1. tetragonal MnZn2Ga (No. 123): r²SCAN fractional change in magnetic moment per fractional change in volume 0.96, bulk modulus 89.7 GPa
2. CuMnSb2Se5 (Cmc21): r2SCAN+rVV10 fractional change in magnetic moment per fractional change in volume 0.17, bulk modulus 25.1 GPa
3. tetragonal Ni5Te4 (No. 87): r²SCAN fractional change in magnetic moment per fractional change in volume 9.76, bulk modulus 72.1 GPa
4. cubic GdMg2 (No. 227): r²SCAN fractional change in magnetic moment per fractional change in volume 0.06, bulk modulus 42.2 GPa
5. WCo2Ru (P4/mmm): r²SCAN fractional change in magnetic moment per fractional change in volume 5.19, bulk modulus 243 GPa
6. cubic Sc4NiAl (No. 216): r²SCAN fractional change in magnetic moment per fractional change in volume 1.71, bulk modulus 79.6 GPa
7. rhombohedral Fe4Co8AlSi3 (No. 166): r²SCAN fractional change in magnetic moment per fractional change in volume 0.28, bulk modulus 226 GPa
8. tetragonal La6InSb (No. 123): r²SCAN fractional change in magnetic moment per fractional change in volume 13.4, bulk modulus 41.6 GPa
9. tetragonal Nb8Fe2PdSb4 (No. 121): r²SCAN fractional change in magnetic moment per fractional change in volume 1.24, bulk modulus 150 GPa
10. monoclinic VSb3(PO4)4 (No. 6): r2SCAN+U fractional change in magnetic moment per fractional change in volume 0.12, bulk modulus 37.0 GPa
11. tetragonal MgTi2FeIr2Ga2 (No. 115): r²SCAN fractional change in magnetic moment per fractional change in volume 1.38, bulk modulus 171 GPa
12. tetragonal V5Ni4Pt (No. 123): r²SCAN fractional change in magnetic moment per fractional change in volume 6.48, bulk modulus 203 GPa
13. orthorhombic YMnAl3 (No. 62): r²SCAN fractional change in magnetic moment per fractional change in volume 0.98, bulk modulus 77.6 GPa
14. cubic V6CrSi (No. 200): r²SCAN fractional change in magnetic moment per fractional change in volume 4.85, bulk modulus 186 GPa
15. Ba7Fe5Ge2O20 (R-3m): r2SCAN+U fractional change in magnetic moment per fractional change in volume 0.16, bulk modulus 116 GPa
16. hexagonal BaCa11 (No. 191): r²SCAN fractional change in magnetic moment per fractional change in volume 0.61, bulk modulus 15.9 GPa